Simulation summary

BaPd2Si4 (space group I4/mmm) was studied in r2SCAN, where its V/N equals 21 A^3/atom.
Within HSE06, Ba2GdCu3O7 (space group Pmmm) is found to have a computed E$_{gap}$ of 0.0 eV.
BaPtGe (space group #198) was studied in r2SCAN, where its number of electrons in occupied 5p states per Ba atom equals 6.0, its centroid of the occupied Ba 5p PDOS (E$_F$ = 0) equals -13.74 eV, its number of electrons in occupied 5d states per Pt atom equals 9.1, its centroid of the occupied Pt 5d PDOS (E$_F$ = 0) equals -3.38 eV, its number of electrons in occupied 4s states per Ge atom equals 1.6 and its centroid of the occupied Ge 4s PDOS (E$_F$ = 0) equals -8.61 eV.
Ce$_8$Gd$_2$O$_{19}$ (space group #115) was studied in r2SCAN, where its E_above_hull equals 30 meV per atom, its energy of cohesion equals 6.92 eV atom⁻¹ and its crystal density equals 7.17 g cm⁻³.
In$_4$BiTe$_2$ (space group #141) was studied in r2SCAN+rVV10, where its wavelength of the reflectance dip equals 740 nm and its reflectance at the dip minimum equals 53 %.
Within r2SCAN, Ba$_4$PdAu$_3$ (space group #25) is found to have a bare intraband plasma frequency ħω_p of 3.53 eV, a minimum unscreened ħω_p over polarizations of 2.59 eV, a ħω of the lowest plasmon of 7.26 eV, a −ε$_1$/ε$_2$ at 633 nm of 0.12, a solar absorptance at zero transmittance of 51 % and a daylight transmittance of a 10 nm film of 47 %.
Sc$_6$PTe$_5$ (space group #12) was studied in r2SCAN, where its V$_{zz}$(P) equals 0.25 ×10²¹ V/m² and its P-site field-gradient asymmetry parameter equals 0.17.
Within r2SCAN, Ti$_4$Ru$_5$In (space group #123) is found to have an average interband dielectric loss factor ε″ over the 800–2500 nm band of 13.
SrCa$_2$SbN (space group #123) was studied in HSE06, where its computed E$_{gap}$ equals 0.9 eV.
Within r2SCAN+rVV10, C$_{14}$H$_{12}$ClNO$_3$S (space group #2) is found to have a m$_h$* (4° from b) of 4.9 m0.
The 151Eu Mössbauer spectrum of EuMgNiH$_4$ (space group #198) was studied in r2SCAN, where its europium isomer shift referenced to EuF$_3$ equals -11.6 mm/s, its e²qQ for Eu equals 20.77 mm/s, its V$_{zz}$(Eu) equals 16.5 ×10²¹ V/m² and its Eu-site field-gradient asymmetry parameter equals 0.00.
K$_2$PaPuSe$_4$ (space group #10) was studied in r2SCAN+rVV10, where its mean Bader basin volume V$_{Bader}$ of K equals 21.3 Å³, its mean Bader basin volume V$_{Bader}$ of Pa equals 22.5 Å³, its mean Bader basin volume V$_{Bader}$ of Pu equals 22.6 Å³ and its mean Bader basin volume V$_{Bader}$ of Se equals 37.7 Å³.
Within r2SCAN+rVV10, SnTeI$_6$ (space group #12) is found to have a number of electrons in occupied 5s states per Sn atom of 1.6, a centroid of the occupied Sn 5s PDOS (E$_F$ = 0) of -6.90 eV, a number of electrons in occupied 5p states per Sn atom of 2.0, a number of electrons in occupied 5s states per Te atom of 2.0, a centroid of the occupied Te 5s PDOS (E$_F$ = 0) of -11.81 eV and a number of electrons in occupied 5p states per Te atom of 3.5.
Within r2SCAN+rVV10, Sb8Se3S9 (space group P-1) is found to have an effective mass of electrons of 0.44 m0.
Within r2SCAN+rVV10, Na$_2$Pu$_2$TiSe$_6$ (space group #12) is found to have a mean Bader charge on sodium atoms of 0.86 e, a mean Bader charge on plutonium atoms of 1.71 e, a mean Bader charge on titanium atoms of 1.77 e and a mean Bader charge on selenium atoms of -1.15 e.
Within r2SCAN, TlY2F7 (space group Cmmm) is found to have a d$_{NN}$(Y–F) of 2.18 Å and a d$_{NN}$(Tl–F) of 3.02 Å.